Simulation summary

DFT (r2SCAN) predicts that AuIr2RuLa6 [R3] has an abs(C_Q) for Au of 161 MHz and a max. NQR freq. (Au) of 80.5 MHz. DFT (r2SCAN) predicts that GaAuSr [P6_3/mmc] has an abs(C_Q) for Au of 424 MHz and a max. NQR freq. (Au) of 212 MHz. r²SCAN+rVV10 gives AuK3S2 [R-3c] an abs(C_Q) for Au of 810 MHz and a max. NQR freq. (Au) of 405 MHz. DFT (r2SCAN) predicts that InAuTi2 [Pmmn] has an abs(C_Q) for Au of 110 MHz and a max. NQR freq. (Au) of 61.3 MHz. r²SCAN+rVV10 predicts that Bi2Au2Ba [I4/mmm] has an abs(C_Q) for Au of 324 MHz and a max. NQR freq. (Au) of 162 MHz. DFT (r2SCAN) predicts that HfMgSc2 [R-3m] has an abs(C_Q) for Mg of 8.74 MHz and a max. NQR freq. (Mg) of 2.62 MHz. DFT (r2SCAN) gives IrLaGe [I4_1md] an abs(C_Q) for Ir of 595 MHz and a max. NQR freq. (Ir) of 331 MHz. DFT (r2SCAN) predicts that ScIr2Ga4 [R-3m] has an abs(C_Q) for Ir of 204 MHz and a max. NQR freq. (Ir) of 102 MHz. DFT (r2SCAN) predicts that In6IrSr2 [P-3m1] has an abs(C_Q) for Ir of 149 MHz and a max. NQR freq. (Ir) of 74.3 MHz. DFT (r2SCAN) gives In2AuNa3 [Fd-3m] an abs(C_Q) for Au of 245 MHz and a max. NQR freq. (Au) of 122 MHz. r²SCAN+rVV10 predicts that SnAu2Cs2S4 [Fddd] has an abs(C_Q) for Au of 711 MHz and a max. NQR freq. (Au) of 363 MHz. DFT (r2SCAN) predicts that Sn4AuRh3La2 [P-4m2] has an abs(C_Q) for Au of 53.6 MHz and a max. NQR freq. (Au) of 26.8 MHz. DFT (r2SCAN) predicts that Sn4IrLi [I4/mcm] has an abs(C_Q) for Ir of 5.68 MHz and a max. NQR freq. (Ir) of 2.84 MHz. DFT (r2SCAN) predicts that In4IrNiSc2 [Amm2] has an abs(C_Q) for Ir of 134 MHz and a max. NQR freq. (Ir) of 67.9 MHz. DFT (r2SCAN) gives AuNi2Ta [I-4m2] an abs(C_Q) for Au of 116 MHz and a max. NQR freq. (Au) of 57.8 MHz. DFT (r2SCAN) predicts that IrScSi [P-62m] has an abs(C_Q) for Ir of 297 MHz and a max. NQR freq. (Ir) of 148 MHz. DFT (r2SCAN) predicts that GaAuBa [P-6m2] has an abs(C_Q) for Au of 513 MHz, a max. NQR freq. (Au) of 256 MHz, an EFG V_zz (Ga) of 6.69 ×10²¹ V/m², an electric field gradient asymmetry η at the gallium nucleus of 0.00, an abs(C_Q) for Ga of 27.7 MHz and a max. NQR freq. (Ga) of 13.8 MHz. r²SCAN+U gives Ba2MnTeO6 [Fm-3m] an abs(C_Q) for Mn of 0.078 MHz and a max. NQR freq. (Mn) of 0.023 MHz. r²SCAN+rVV10 gives La6ZnBi2 [P-62m] an abs(C_Q) for Bi of 2.48 MHz and a max. NQR freq. (Bi) of 0.414 MHz. DFT (r2SCAN) gives Zn8Au6Pd [R-3] an abs(C_Q) for Au of 142 MHz and a max. NQR freq. (Au) of 79.3 MHz. DFT (r2SCAN) predicts that OsRb4O4 [I4/m] has an abs(C_Q) for Os of 622 MHz and a max. NQR freq. (Os) of 311 MHz. DFT (r2SCAN) predicts that AuPd4Mn [C2/m] has an abs(C_Q) for Au of 110 MHz and a max. NQR freq. (Au) of 56.4 MHz. DFT (r2SCAN) predicts that PdIrCa [Imma] has an abs(C_Q) for Ir of 295 MHz and a max. NQR freq. (Ir) of 151 MHz. DFT (r2SCAN) gives Ba4Au [I41/amd] an abs(C_Q) for Au of 447 MHz and a max. NQR freq. (Au) of 224 MHz. r²SCAN+U predicts that NiHgNa2F6 [P2_1/c] has an abs(C_Q) for Hg of 109 MHz and a max. NQR freq. (Hg) of 60.3 MHz. DFT (r2SCAN) predicts that Cu2HgSiTe2S2 [C2] has an abs(C_Q) for Hg of 123 MHz and a max. NQR freq. (Hg) of 64.0 MHz. DFT (r2SCAN) predicts that Mg2Rh5AuB2 [P4/mbm] has an abs(C_Q) for Au of 77.6 MHz, a max. NQR freq. (Au) of 38.8 MHz and an electric field gradient asymmetry η at the boron nucleus of 0.34. r²SCAN+rVV10 predicts that Ba3CuAu [C2/m] has an abs(C_Q) for Au of 92.4 MHz and a max. NQR freq. (Au) of 49.5 MHz. DFT (r2SCAN) gives Sn2IrCa [Cmcm] an abs(C_Q) for Ir of 152 MHz and a max. NQR freq. (Ir) of 83.2 MHz. DFT (r2SCAN) predicts that Ga2PdIrSr [I-4m2] has an abs(C_Q) for Ir of 55.5 MHz and a max. NQR freq. (Ir) of 27.8 MHz. DFT (r2SCAN) gives Zr2Ni5Ir [Pbam] an abs(C_Q) for Ir of 310 MHz and a max. NQR freq. (Ir) of 156 MHz. r²SCAN+rVV10 gives GaLa3O [C2/m] an abs(C_Q) for O of 0.388 MHz and a max. NQR freq. (O) of 0.111 MHz.